Simulation summary

Within r2SCAN, dissolved Bi in cubic Mo3Si (space group Pm-3n) (rich limits from the elemental reference phases or the onset of spontaneous vacancy formation, neglecting secondary compound phases) (remark: this method missed its lab check; this route is in doubt) is found to have a Q (V_Mo mechanism, equilibrium, Mo-rich, from the most stable site) of 6.53 eV and a Si-rich equilibrium activation enthalpy of diffusion via V_Mo, with its most stable site as the zero of energy of 4.33 eV.

Within optB88-vdW on rev-vdW-DF2 geometries, an ordered monolayer of the sulfonic acid C18H38O3S (R-SO3H → RSO3* + ½ H2, R = octadecyl) on bare Pt(111) substrate (4.28 molecules/nm², 2 per cell) (remark: not checked against measurements; includes a rearrangement of the surface) is found to have a per-molecule reaction energy ΔEr (from the uncoated surface and gaseous reactant, ΔEr < 0 favorable) of -2.75 eV.

Within ωB97X-D3(BJ), gaseous Ge(NH2)(dmamp) (name: amido(1-dimethylamino-2-methyl-2-propoxo)germanium) is found to have a minimum center–ligand bond length r(Ge–N) of 1.854 Å, a longest centre–ligand distance r_max(Ge–N) of 2.298 Å, a d(Ge–O) of 1.849 Å, an angle subtended at Ge by two N atoms of 97 °, a smallest ∠(N–Ge–O) of 81 ° and a θ_max(N–Ge–O) of 93 °.

Within ωB97X-D3(BJ), the gas-phase ligand exchange RuCl4 + Si2H6 → RuHCl3 + SiH3SiH2Cl (remark: a ground state's spin is unsure) is found to have a Ru–H internuclear separation for the new bond in the first-listed product of 1.52 Å, a MBO(Ru–H) for the new bond in the first product of 0.95 and a net atomic charge of Ru in the first product by Hirshfeld partitioning of 0.44 e.

Within r2SCAN-D4//ωB97X-D3(BJ), the gas-phase ion-pair formation e⁻ + SnH3(hmds) → SnH2(hmds)⁺ + H⁻ + e⁻ (hmds: bis(trimethylsilyl)amido) (remark: not checked against measurements) is found to have a thermochemical threshold at 0 K of 8.85 eV.

Within binary-encounter-Bethe (BEB) theory on Hartree-Fock orbitals with an ωB97M-V threshold, gaseous LaH(tBu)2 (name: bis(tert-butyl)hydridolanthanum) (remark: not checked against measurements) is found to have a maximum total EI cross section of 28.4 Å² and an electron energy at the ionization cross section maximum of 70 eV.

Within PW6B95-D3(BJ)//ωB97X-D3(BJ), the association complex formed by MoBr4 and SiCl4 in the gas phase before they exchange ligands to yield MoBr3Cl and SiBrCl3 (multiplicity = 3) (remark: not checked against measurements) is found to have an enthalpy change from the free reactants at 298 K of -15.5 kJ mol⁻¹.

Within rev-vdW-DF2//r2SCAN+rVV10, the etch step (*P)2(*PH)GaCl → the surface without it + GaCl(g) (GaCl leaving; once the site has reacted with 1 HCl) on bare GaP(110) (1.25 nm² cell) (remark: not checked against measurements) is found to have a reaction energy to the separated products of 2.52 eV and a reaction energy of the product desorption step of 0.98 eV.

a short-circuited W(110)/Hf0.5Zr0.5O2(001)/W(110) capacitor with a polar Pca2_1 film (8 cation planes thick, ordered alloy, bcc W strained to fit the film, abrupt single-domain model, polarization counted from cubic fluorite, with W in place of all the outermost cations and 1 O added for each outermost cation at its top interface, polarized away from the top interface) was studied in RPBE on r2SCAN+rVV10 geometries (remark: not checked against measurements; the film became distorted at an interface), where its internal electric field along the film normal (positive along the polarization) equals -2.3 MV/cm.

Within PBEsol on rescaled r2SCAN geometries, a free-standing 0.98 nm diameter [0001] nanowire of hexagonal Al3Ir (space group P6_3/mmc) (38-atom Al28Ir10 repeat unit, axial transport at 300 K) (remark: not checked against measurements; partly reconstructed from the ideal cut; run without spin, though it may be magnetic) is found to have a conductance in the ballistic limit of 4.84 G₀, a specific ballistic conductance Gb/A of 0.501 ×10¹⁵ S/m², a specific ballistic conductance (G/A) divided by its bulk value of 1.28 and a conductivity ratio σ/σ_bulk assuming equal, constant relaxation times of 0.880.

Substitutional S next to substitutional C in Ge (at the measured lattice, charge +1, spin 1/2, about C3v symmetry, nucleus: Ge with 1 C at 2.00 Å and 3 Ge at 2.46 to 2.50 Å, 2.0 Å from the atom with the most spin, mean of 3 alike) was studied in PBEsol on HSE06 geometries, where its Voronoi spin population of the atom equals 0.004 electrons.

Within HSE06, interstitial vanadium (V, which isn't a vacancy) in zinc-blende SiGe (space group F-43m) (an ordered alloy, charge +1, spin 2, about Td symmetry, nucleus: V with 4 Si at 2.51 Å and 6 Ge at 2.80 to 2.82 Å, part of the defect and with the most spin) (remark: transition-metal guests' couplings missed their lab check; the ground state is unsure; a mean over unlike nuclei or directions; the orbital term is left out, and may be large) is found to have an isotropic part of the ⁵¹V A tensor of -62.8 MHz and a b(⁵¹V) (A∥ = a + 2b) of 0.00 MHz.

The recoil ejection of O from the surface of bare α-MoO3(010) (kick along the outward normal to the O atom, which has 2 O-Mo bonds to the surface and lies 1.95 Å below the highest atom, 1.29 nm² cell at 0 K, one trajectory after a recoil of 10.34 eV) was studied in r2SCAN molecular dynamics, where its force on O at 4.88 fs (positive back toward the surface) equals 2.80 eV/Å, its force on O at 10.13 fs (positive back toward the surface) equals 5.27 eV/Å, its force on O at 15.29 fs (positive back toward the surface) equals 6.05 eV/Å, its force on O at 22.89 fs (positive back toward the surface) equals 2.87 eV/Å, its force on O at 32.34 fs (positive back toward the surface) equals 2.29 eV/Å and its force on O at 44.76 fs (positive back toward the surface) equals 1.38 eV/Å.

Substitutional Si on the La site next to substitutional Si on the La site in hexagonal La2O3 (charge 0, atom: Si with 4 O at 1.64 to 1.67 Å, part of the defect) was studied in r2SCAN ΔSCF (remark: such values missed their lab check; the frozen core may make Si's shifts 10 to 20% too large), where its Si 2p core-level shift with respect to Si_La in the +1 charge state equals -0.38 eV, its initial-state contribution to the Si 2p core-level shift relative to substitutional Si on the La site in charge state +1 equals -0.37 eV and its final-state relaxation contribution to the Si 2p BE shift (reference: Si on the La sublattice at charge +1) equals -0.01 eV.

Within G0W0@ωB97X-D3(BJ)//ωB97X-D3(BJ), gaseous Co(tmeda) (name: (tetramethylethylenediamine)cobalt) (remark: not checked against measurements; a ground state's spin is unsure) is found to have an EB of occupied level 7 (numbered from the HOMO, degenerate levels grouped) of 7.2 eV, an EB of occupied level 8 (numbered from the HOMO, degenerate levels grouped) of 8.0 eV, an EB of occupied level 9 (numbered from the HOMO, degenerate levels grouped) of 9.6 eV, an EB of occupied level 10 (numbered from the HOMO, degenerate levels grouped) of 10.1 eV, an EB of occupied level 11 (numbered from the HOMO, degenerate levels grouped) of 10.2 eV and an EB of occupied level 12 (numbered from the HOMO, degenerate levels grouped) of 10.5 eV.

a single adsorbed gold atom on (111)-oriented rhodium strained 1.5% in biaxial tension was studied in PBEsol, where its shortest distance to an Rh atom at the most stable adsorption site equals 2.65 Å, its adatom height at the lowest-energy site, relative to the outermost atom of the clean surface equals 2.11 Å, its net atomic charge from Bader analysis at the most stable site equals -0.16 e, its absolute Hirshfeld spin moment of the adatom at its most stable site equals 0.00 Bohr magnetons and its relative energy of the hcp site with respect to the fcc site equals 0.059 eV.

Within r2SCAN, migration of the Os interstitial in trigonal Ta2N (space group P-31m) (remark: not checked against measurements) is found to have a migration barrier within the (001) plane of 2.33 eV, an Em (3D) of 2.95 eV and a dissolution energy of Os at the rate-limiting saddle point (reference: bulk osmium) of 8.51 eV.

Within HSE06, substitutional F on the O site next to substitutional Ba on the Hf site in monoclinic HfO2 (space group P2_1/c) (charge 0, spin 1/2, on the O site with 3 Hf at a mean 2.08 Å, about C1 symmetry, nucleus: O with 3 Hf at 2.05 to 2.11 Å, 2.66 Å from the atom with the most spin) (remark: this charge is never the stable one) is found to have a p-projected spin magnetization within the atom's PAW sphere of 0.019 electrons.

An O atom (neighbours Ga at 1.86 Å (which has 4 O), Zn at 2.07 Å (4 O), Zn at 2.19 Å (4 O), In at 2.20 Å (5 O); 2.89 Å from the defect) at an O vacancy (charge 0; the missing O was bonded to 1 In, 1 Ga and 2 Zn; nearest metals Zn at 1.8 Å, In at 1.9 Å, Zn at 1.9 Å, Ga at 2.5 Å and Zn at 3.4 Å) in amorphous In-Ga-Zn oxide (In:Ga:Zn = 1:1:2) was studied in r2SCAN (remark: such values missed their lab check; a learned potential made the glass), where its nuclear quadrupole coupling constant C_Q of ¹⁷O equals -2.69 MHz and its electric-field-gradient (EFG) asymmetry η equals 0.49.

Zn2SnO4 (P4122) with F on 6.25% of the O sites (3.1×10²¹ cm⁻³) (periodic array of neutral dopants, site beside 3 Zn and 1 Sn, at the undoped r2SCAN lattice, site symmetry 1) was studied in r2SCAN (remark: not checked against measurements; another form is close in energy, and other methods may prefer it), where its lattice strain parallel to c on releasing the cell constraint equals 0.890 %, its basal-plane strain upon cell relaxation equals 0.656 %, its linear lattice strain per unit dopant concentration equals 2.38 Å³ and its calculated shift in band-gap energy when only the dopants' lattice strain is included equals -0.096 eV.

Within PBEsol on HSE06 geometries, substitutional S next to substitutional N in cubic C (space group Fd-3m) (charge +2, spin 1/2, about C3v symmetry, nucleus: S with 3 C at 1.68 Å and 1 N at 1.98 Å, part of the defect, 1.98 Å from the atom with the most spin) is found to have a quadrupole coupling constant (QCC) eQV_zz/h for sulfur-33 of 19.6 MHz and a Voronoi spin population of the atom of 0.338 electrons.

Within r2SCAN, an added Pd atom in cubic ZrC (space group Fm-3m) (on a C site, having kicked out the C atom) is found to have a partial charge on palladium from Bader analysis of -0.99 e, a local magnetic moment on Pd of 0 Bohr magnetons, a defect relaxation volume of 21.3 Å³, a shortest Pd-C interatomic distance of 2.18 Å and a shortest Pd-Zr interatomic distance of 2.57 Å.

Within rev-vdW-DF2 with HSE06 band edges, Cu on Bi's site in Aurivillius-phase SrBi2Ta2O9 (space group Cmc21) (with the pure elements as reservoirs) (remark: not checked against measurements) is found to have a defect formation energy at mid-gap of 2.78 eV and a ground-state defect charge for EF − EV = Eg/2 of -1 e.

N on Si's site at the 90° Shockley partial in cubic Si (space group Fd-3m) (Burgers vector 1/6⟨112⟩, line along ⟨110⟩, glide plane (111), core structure: glide set, with the single-period reconstruction, one defect per 15.4 Å of line) was studied in dielectric-dependent r2SCAN hybrid on r2SCAN geometries (remark: the same calculation in r2SCAN missed its lab check; the clean core has a lower form, which was corrected for), where its binding energy to the dislocation in charge state 0 (positive = attractive) equals 1.34 eV.